When Li3Zn5Al3 [P3m1, #156] is calculated with r²SCAN, the ΔHf is -0.04 eV per atom.

When aluminum fluoride (AlF3) [Im-3, #204] is calculated with r²SCAN, the G-modulus is 71 GPa and the Young's modulus (Y) is 148 GPa.

We ran r²SCAN on perovskite calcium ferrate(IV) [Pnma, #62] and found that its mean atomic volume is 10.5 A^3/atom.

When GdSiBO5 [P21/c, #14] is calculated with r²SCAN, the B0 is 155 GPa.

We ran r²SCAN on the (010) face of hafnium monoboride (HfB) [Cmcm, #63] and found that its surface energy σ is 1.92 J/m2.

When the Ca2SnGeO6(2-1-13) surface [R3, #146] is calculated with r²SCAN, the surface energy σ is 1.12 J/m2.

When RaIn4Se7 [P31, #144] is calculated with HSE, the calculated minimum vertical gap between the valence and conduction bands is 2.05 eV.

We ran Boltzmann equation in the hybrid HSE06 on KAgV2Te2O12 [Cm] and found that its proportion of lattice thermal conductivity due to interband phonon tunnelling at 300 K (Boltzmann transport, HSE06) is 34.00 %, its HSE06 Boltzmann-transport lattice thermal conductivity anisotropy (highest/lowest direction) at 300 K is 1.67, its lowest principal lattice thermal conductivity (LTC) at 300 K from an HSE06 phonon BTE calculation is 1.22 W/(m K), its mean fractional phonon linewidth ⟨Γ/ω⟩ at T = 300 K from HSE06 is 4.3 % and its directionally averaged HSE06 κL at 300 K is 1.57 W/(m K).

We ran r²SCAN on NdRhSe [P63/mmc, #194] and found that its ΔHf is -1.31 eV per atom.

When SrPtAs2 [P21/c] is calculated with r²SCAN, the G-modulus is 28 GPa and the Young's modulus (Y) is 75 GPa.

When TiNbO4(OH) [Pnma, #62] is calculated with HSE06+D3, the mean atomic volume is 12.6 A^3/atom.

When Li2Ir [P6/mmm, #191] is calculated with r²SCAN+rVV10, the current spin polarisation (positive for majority spin) is 0.00 %, the r.m.s. velocity on the Fermi surface is 10.88 10⁵ m/s, the minimum directional plasma frequency is 2.94 eV, the ρλ product is 12.1 10⁻¹⁶ Ω m², the resistivity × electron MFP, best axis is 4.8 10⁻¹⁶ Ω m² and the ρλ along the worst axis is 51.4 10⁻¹⁶ Ω m².

We ran r²SCAN on the CaNd3Te4(310) surface [Pm-3m, #221] (remark: perhaps lowered by a distortion) and found that its surface energy σ is 0.55 J/m2.

We ran r²SCAN on GaSi2PO2N4 [P21, #4] and found that its a-axis lattice thermal conductivity at 300 K (r2SCAN, phonon BTE) is 39.03 W/(m K), its κ_lat,b (300 K, BTE, r2SCAN) is 43.70 W/(m K), its κL,c(300 K) from DFT (r2SCAN) + phonon BTE is 24.57 W/(m K), its cutoff MFP giving half of the total lattice thermal conductivity at 300 K by the BTE with the r2SCAN meta-GGA is 233.1 nm, its average lattice thermal conductivity κL at 300 K without isotope scattering (Boltzmann transport equation, r2SCAN) is 36.17 W/(m K) and its 4ph scattering rate Γ_4ph normalised by the total rate for heat-carrying modes at 300 K (BTE with r2SCAN force constants) is 4.6 %.

We ran r²SCAN on the Mg2Zn3Ga(11-20) surface [P63/mmc, #194] and found that its vacuum work function is 4.22 eV.

When Zn2Pt2SnO8 [C2/m, #12] is calculated with r²SCAN, the ΔHf is -1.16 eV per atom.

We ran r²SCAN, from the Fermi surface on copper germanide (Cu3Ge) [I4/mmm, #139] and found that its average plasma frequency is 7.07 eV.

We ran r²SCAN on the (20-21) face of hafnium nitride (HfN) [P63/mmc, #194] and found that its surface energy σ is 2.22 J/m2.

When Pr2OCl3 [C2/m, #12] is calculated with r²SCAN+rVV10, the G-modulus is 21 GPa and the Young's modulus (Y) is 54 GPa.

We ran r²SCAN+U on GeW2O6 [P21/c] and found that its G-modulus is 109 GPa and its Young's modulus (Y) is 285 GPa.

We ran Boltzmann equation in r²SCAN, with Si's mass set to 20 on Be4GeSiSe4 [R3m, #160] (temperature: 300, mass of: Si, mass: 20.0) and found that its Tr(κph)/3 at T = 300 K from the phonon Boltzmann equation at the r2SCAN level, with one atomic species assigned a different mass is 53.60 W/(m K), its largest eigenvalue of κ_lat (r2SCAN, phonon BTE, T = 300 K, one element's mass altered) is 58.53 W/(m K), its lattice thermal conductivity along the least conductive direction at 300 K (BTE, r2SCAN, one element's atomic mass modified) is 43.75 W/(m K), its κ_lat anisotropy ratio (max/min) at 300 K from the r2SCAN phonon BTE with mass substitution on a single element is 1.34, its direction-averaged κL at 300 K without isotope scattering (r2SCAN phonon BTE, modified atomic mass for one element) is 81.66 W/(m K) and its mean relative phonon linewidth at 300 K (BTE, r2SCAN, one element's mass changed) is 0.32 %.

We ran r²SCANh on LiCr(TeO3)2 [P3, #143] and found that its ΔHf is -1.61 eV per atom.

When Hg3O [P3121, #152] is calculated with r²SCAN+D4, the ΔHf is -0.19 eV per atom.

We ran r²SCAN on CsKHfO3 [Pnma, #62] and found that its D_calc is 5.65 g/cm³, its E_hull (compound itself excluded from the hull) is 8 meV atom⁻¹ and its atomization energy per atom is 5.45 eV per atom.

We ran r²SCAN on PbMo4Re2Se2S6 [P-1] and found that its ΔHf is -0.74 eV per atom.

When NaLiBeF4 [Pnma] is calculated with r²SCAN, the G-modulus is 25 GPa and the Young's modulus (Y) is 63 GPa.

We ran HSE on Ag3Au3Ta2Te8 [R3m, #160] and found that its calculated energy band gap is 1.82 eV.

When WMo2Se2S4 [R3m] is calculated with HSE06+D3, the calculated minimum vertical gap between the valence and conduction bands is 1.21 eV, the calculated SOC-corrected band gap is 0.94 eV, the D_calc is 7.02 g/cm³ and the E_hull (compound itself excluded from the hull) is 35 meV atom⁻¹.

We ran Meep, on r²SCAN+rVV10 on Hg2Be3Se3 [Pmm2] and found that its contrast for dense lines and spaces on the mask is 99.5 % and its best focus (BF) difference between two pitches on the photomask is 11.7 nm.

When ScSbS3 [R3c, #161] is calculated with r²SCANh, the calculated minimum vertical gap between the valence and conduction bands is 2.36 eV, the calculated SOC-corrected band gap is 2.24 eV, the D_calc is 3.53 g/cm³ and the E_hull (compound itself excluded from the hull) is 62 meV atom⁻¹.

When the Ba3Au4Ga4(105) surface [Immm, #71] is calculated with r²SCAN, the surface energy σ is 0.68 J/m2.

When the (10-10) face of tungsten trioxide (WO3) [P63, #173] is calculated with r²SCAN+U (remark: may be polar), the surface energy σ is 1.88 J/m2.